Simulation summary

* Al2CS (I-42d), P on S's site: r2SCAN, against HSE06's band edges donor transition level below the conduction band minimum 2.50 eV
* Al3N4Sc (Amm2), point defect Ni_Al: r2SCAN, against HSE06's band edges donor transition level below the conduction band minimum 3.22 eV, acceptor level position above Ev 2.35 eV, trap depth of the deepest defect level, relative to the nearest band edge 1.78 eV
* Ag2InBSe4 (I-4), interstitial H: r2SCAN, against HSE06's band edges donor transition level below the conduction band minimum 0.69 eV, trap depth of the deepest defect level, relative to the nearest band edge 0.69 eV, acceptor level position above Ev 0.82 eV, formation energy of interstitial H⁺ with the Fermi level at the valence band maximum 0.73 eV
* B3La2Li3O9 (P2_1/c), point defect H_i: r2SCAN, against HSE06's band edges donor transition level below the conduction band minimum 2.84 eV, trap depth of the deepest defect level, relative to the nearest band edge 2.84 eV, acceptor level position above Ev 3.85 eV, formation energy of interstitial H⁺ with the Fermi level at the valence band maximum (H2 gas reference) -1.85 eV